Task: estimate the r²SCAN+D3(BJ) result for TaMoS<sub>3</sub>Te (P3m1, no. 156) (-1% biaxial strain in the (0001) plane).
Answer: a 3.287 Å, c-axis lattice parameter 12.84 Å, mass density 6.922 g cm⁻³, average nearest-neighbor distance 2.488 Å, minimum first-shell coordination distance d<sub>min</sub> of S 2.428 Å and longest S bond length in the first coordination shell 2.430 Å

Q: What does r2SCAN give for IrIn<sub>6</sub> (P4/mmm, no. 123)?
A: The a is 4.590 Å, the c-axis lattice parameter is 7.991 Å, the mass density is 8.691 g cm⁻³, the average nearest-neighbor distance is 2.902 Å, the minimum first-shell coordination distance d<sub>min</sub> of Ir is 2.765 Å and the longest Ir bond length in the first coordination shell is 2.765 Å.

Task: estimate the r2SCAN result for La<sub>5</sub>Nb<sub>2</sub>O<sub>12</sub> (C2/m, no. 12).
Answer: a 12.99 Å, cell length b 6.095 Å, c-axis lattice parameter 7.851 Å, mass density 6.006 g cm⁻³, average nearest-neighbor distance 2.204 Å and angle β between the conventional lattice vectors a and c 107.4 deg

Q: What does PBEsol give for In<sub>3</sub>Al<sub>2</sub>AsSb<sub>4</sub> (R3m, no. 160) (+2% biaxial strain in the (10-10) plane)?
A: The a is 4.421 Å, the c-axis lattice parameter is 55.46 Å, the mass density is 5.011 g cm⁻³, the average nearest-neighbor distance is 2.692 Å, the minimum first-shell coordination distance d<sub>min</sub> of Al is 2.484 Å and the longest Al bond length in the first coordination shell is 2.729 Å.

Task: estimate the r2SCAN result for Ag<sub>5</sub>In (P-6m2, no. 187).
Answer: a 2.984 Å, c-axis lattice parameter 14.27 Å, mass density 9.870 g cm⁻³ and average nearest-neighbor distance 2.907 Å

Task: estimate the r²SCAN+D3(BJ) result for BrF<sub>5</sub> (Cmc2<sub>1</sub>, no. 36) (at 1.5 GPa).
Answer: a 6.143 Å, cell length b 6.928 Å, c-axis lattice parameter 7.659 Å, mass density 3.564 g cm⁻³, average nearest-neighbor distance 1.767 Å and minimum first-shell coordination distance d<sub>min</sub> of F 1.714 Å
When BrF5 (Cmc21) at ambient pressure is measured, the density is 3.09 g/cm³ (212 K).

Task: estimate the r2SCAN result for TaMn<sub>2</sub>Ga (P4/mmm, no. 123).
Answer: a 4.052 Å, c-axis lattice parameter 3.346 Å, mass density 10.89 g cm⁻³, average nearest-neighbor distance 2.628 Å and average distance from Ta to its 14 nearest neighbors 2.798 Å

Task: estimate the r2SCAN result for Be<sub>2</sub>CdS<sub>2</sub>Se (Cmc2<sub>1</sub>, no. 36).
Answer: a 11.38 Å, cell length b 6.429 Å, c-axis lattice parameter 5.987 Å, mass density 4.146 g cm⁻³, average nearest-neighbor distance 2.212 Å and average distance from Be to its 4 nearest neighbors 2.157 Å